Calculated properties

At the rSCAN level, titanium orthosilicate (TiSiO₄) (space group Cmmm) (remark: doubtful: it includes the strain energy of another functional's geometry) shows a ΔE_f of -3.07 eV per atom.